{"formula": "Nb5W3", "sg": "P4/mmm", "xc": "PET-MAD, in a cluster expansion on structures that the potential relaxed and DFT didn't", "fraction of antisite defects at 1000 K (ML potential cluster expansion) [%]": 62.4, "ordering energy from an MLIP-based cluster expansion [meV atom⁻¹]": -8}
{"formula": "Mn2Co3Al", "sg": "Cmmm, #65", "case": "pair: Al Mn", "xc": "PET-OMATPES, in a cluster expansion on structures that the potential relaxed and DFT didn't", "fraction of antisite defects at 1000 K (ML potential cluster expansion) [%]": 66.6, "ordering energy from an MLIP-based cluster expansion [meV atom⁻¹]": -1}